crystal  symmetry  system  functional  remark  result
Ba₂LaRuO₆  P1̄, No. 2  Sr-for-Ba substitution, 1/6 substitution  HSE06  not the ground state  calculated widest gap near the Fermi level 2.248 eV; calculated gap between filled and empty levels 2.248 eV; net spin moment of the cell 9 μB; largest spin moment on one atom 1.908 μB
InAl₄PAs₄  R3m, No. 160  Se-for-As substitution (site 3 of 4), 1/16 substitution  r2SCAN  -  substitution energy 0.6 eV
Ca₂AgInSe₄  I4̄2m, No. 121  -  optB88-vdW  -  volume 32 Å³/atom
orthorhombic beryllium silicon nitride  Pna2₁, No. 33  Au-for-Be substitution, 1/8 substitution  MVS  -  net spin moment of the cell 0.998 μB; largest spin moment on one atom 0.474 μB
HfPdCuGa  F-43m  (110) surface, 8.8 Å film  r2SCAN  -  surface energy 1.7 J/m2
Ba2Al4Si3Ge  C222  Sn substituting for Si (5-fold site), 1 in 9  r2SCAN  -  substitution energy -0.2 eV
strontium sulphite  P2₁/m, No. 11  (010)-oriented surface, t_film = 7.9 Å  LDA  -  ionization energy 5.9 eV
Rb₂H₂Te  C2/c, No. 15  (010)-oriented surface, t_film = 5.9 Å  LDA  -  electron affinity 1.5 eV